Simulation summary

| Formula | Symmetry | System | Theory | Remark | Result |
|---|---|---|---|---|---|
| TiFeAl | Cmcm | - | DFT (r2SCAN) | - | universal anisotropy index 0.92 |
| As2 Ge2 Te5 | No. 164 | hole carriers | r2SCAN with spin–orbit coupling | The undoped crystal's own electrons and holes change the coefficient by 10 μV/K or more up to 10¹⁸ per cm³ at 300 K, up to 10¹⁹ at 600 K and up to 10²⁰ at 900 K, and the second set's often at heavier doping and lower temperature too. Those values, of which some even have their sign reversed, hang on the gap, and on giving electrons and holes the same relaxation time. r2SCAN usually makes a gap too narrow. HSE06 gives these bands a gap of 0.37 eV | highest power factor over relaxation time (900 K) 93 ×10¹⁰ W/(m K² s) |
| AlB2-type manganese diboride | - | - | r2SCAN with spin–orbit coupling | - | orbital moments (spins along c, Mn) 0.010 μB; orbital moments (spins along a, Mn) -0.002 μB |
| Co3CrS4 | Cm | - | DFT (r2SCAN) | - | magnetic moment 0.00 μB per atom |